Computed values

| formula | system | functional | remark | result |
|---|---|---|---|---|
| 3-atom Ti cluster on bare distorted cubic TaN(100) | energetically preferred flat adsorption geometry | PBEsol | a soft, vacancy-free slab, unlike the real crystal | shortest Ti-Ti internuclear distance in the cluster 2.69 angstrom; shortest bond length to surface N 1.91 angstrom; cluster net charge from Bader analysis 1.78 e; sum of the Hirshfeld spin moments of the cluster atoms 0.8 Bohr magnetons; metal–support adhesion energy of the whole cluster, with the free cluster held in its adsorbed shape (positive if bound) 10.77 eV |
| Ti_3 on H-terminated Si(100)-(2×1), one H per dimer atom | most stable structure found, including reactions with the surface | r2SCAN+rVV10 | an atom lies within the surface; it reacts with the surface, and a lower structure may well be missing | shortest Ti-Ti internuclear distance in the cluster 2.61 angstrom; shortest bond length to surface H 1.80 angstrom; sum of the Hirshfeld spin moments of the cluster atoms 0.0 Bohr magnetons; metal–support adhesion energy of the whole cluster, with the free cluster held in its adsorbed shape (positive if bound) 9.39 eV |
| Ti_3/TiN(100) (clean surface) | energetically preferred flat adsorption geometry | r2SCAN+rVV10 | its magnetic state differs between methods | shortest Ti-Ti internuclear distance in the cluster 2.54 angstrom; shortest bond length to surface N 1.94 angstrom; cluster net charge from Bader analysis 1.11 e; sum of the Hirshfeld spin moments of the cluster atoms 3.3 Bohr magnetons; metal–support adhesion energy of the whole cluster, with the free cluster held in its adsorbed shape (positive if bound) 7.67 eV |
| cluster of 3 Ti atoms on W(110) | energetically preferred flat adsorption geometry | r2SCAN+rVV10 | - | shortest Ti-Ti internuclear distance in the cluster 2.80 angstrom; shortest bond length to surface W 2.56 angstrom; cluster net charge from Bader analysis 2.17 e; sum of the Hirshfeld spin moments of the cluster atoms 2.3 Bohr magnetons; metal–support adhesion energy of the whole cluster, with the free cluster held in its adsorbed shape (positive if bound) 12.75 eV |
| a 4-atom Ti cluster on Ru(0001) | lowest heaped or upright form | r2SCAN+rVV10 | - | shortest Ti-Ti internuclear distance in the cluster 2.74 angstrom; shortest bond length to surface Ru 2.40 angstrom; cluster net charge from Bader analysis 2.80 e; sum of the Hirshfeld spin moments of the cluster atoms 4.9 Bohr magnetons; metal–support adhesion energy of the whole cluster, with the free cluster held in its adsorbed shape (positive if bound) 13.64 eV |
| Ti_3 cluster on 1L-WSe2 | energetically preferred flat adsorption geometry | r2SCAN+rVV10 | - | shortest Ti-Ti internuclear distance in the cluster 2.63 angstrom; shortest bond length to surface Se 2.38 angstrom; cluster net charge from Bader analysis 2.35 e; sum of the Hirshfeld spin moments of the cluster atoms 0.0 Bohr magnetons; metal–support adhesion energy of the whole cluster, with the free cluster held in its adsorbed shape (positive if bound) 4.60 eV |
| Ti_6 cluster adsorbed on bare tetragonal W2N(001) adopting the β-Mo2N structure | energetically preferred flat adsorption geometry | PBEsol | the surface is metastable, as it has a lower form | shortest Ti-Ti internuclear distance in the cluster 2.67 angstrom; shortest bond length to surface N 1.93 angstrom; cluster net charge from Bader analysis 4.27 e; sum of the Hirshfeld spin moments of the cluster atoms 0.8 Bohr magnetons; metal–support adhesion energy of the whole cluster, with the free cluster held in its adsorbed shape (positive if bound) 23.74 eV |
| Ti_6 cluster adsorbed on the α-cristobalite SiO2(101) surface at a coverage of 4.9 single silanols/nm² | lowest-energy non-flat-lying structure | r2SCAN+rVV10 | may include a change of the surface itself | shortest Ti-Ti internuclear distance in the cluster 2.40 angstrom; shortest bond length to surface O 2.05 angstrom; sum of the Hirshfeld spin moments of the cluster atoms 1.7 Bohr magnetons; metal–support adhesion energy of the whole cluster, with the free cluster held in its adsorbed shape (positive if bound) 4.50 eV |
| Ti_3/AlN(10-10) (clean surface) | energetically preferred flat adsorption geometry | r2SCAN+rVV10 | its magnetic state differs between methods; the flat form isn't level | shortest Ti-Ti internuclear distance in the cluster 2.55 angstrom; shortest bond length to surface N 1.99 angstrom; cluster net charge from Bader analysis 2.03 e; sum of the Hirshfeld spin moments of the cluster atoms 3.7 Bohr magnetons; metal–support adhesion energy of the whole cluster, with the free cluster held in its adsorbed shape (positive if bound) 9.24 eV |